First-principles data

With PBE, we obtain for BiZn4KO3 (P-6m2) a ΔEf of -0.89 eV atom⁻¹.
Calculations on GaInPSb (R3m) (+1.5% biaxial strain in the (0001) plane) with PBEsol yield a lowest ω_opt(Γ) (< 0 if imaginary) of 46.68 cm-1.
Calculations on MnP-type NiSi (Pnma) (-3% biaxial strain in the (010) plane) with LDA yield an elastic strain energy of 13.48 meV atom⁻¹ and a mean in-plane stress (negative in compression) of -6.300 GPa.
Calculations on Cd3BiPAs2 (P-6m2) with PBE yield a ΔEf of 0.07 eV atom⁻¹.
With PBE+D3(BJ), we obtain for PbGeO3 (lead metagermanate) (Cmcm) (remark: without LO-TO splitting) a highest optical phonon frequency at Γ of 624 cm-1.
Calculations on AlSc2P3 (P-6m2) with SevenNet-l3i5 (machine-learned potential) yield a ΔEf of -1.03 eV atom⁻¹.
Calculations on CdHgSe2 (P3m1) (at 3 GPa) with PBE yield a volume change of -5.760 %.
With PBE, we obtain for NiPdPtMn (Pmmm) a density of states within about 0.2 eV of the Fermi energy of 0.912 states/eV per atom, a mean magnitude of the group velocity on the Fermi surface of 3.264 10⁵ m/s, a spin polarization P close to the Fermi level of 6.53 % and a maximum local spin moment of 3.427 Bohr magnetons.
With MACE-MPA-0 (machine-learned potential), we obtain for SiGe (Cm) (at 1 GPa) an average volume per atom of 21.5 A^3/atom.
With r2SCAN, we obtain for LaBiAl2O6 (P4/mmm) a ρ_calc of 7.711 g/cm3, a mean distance to the closest neighbouring atom of 2.038 Å, a lattice constant a of 3.772 Å, a c-axis length of 7.535 Å and an average distance from the Bi site to its 12 nearest neighbors of 2.664 Å.
With PBE, we obtain for TiZr2HfSe8 (I-42m) (remark: doubtful: the gap is so narrow that the bands may be inverted) a reciprocal of the direction-averaged inverse hole effective mass of 0.366 mₑ.
Calculations on trigonal Te (P3121) (+2% biaxial strain in the (0001) plane, other dimensions held) with HSE06 yield a computed lowest direct band-gap energy E_dir of 0.752 eV. Experiment gives unstrained Te (P3121) a band gap of 0.33 eV (298 K).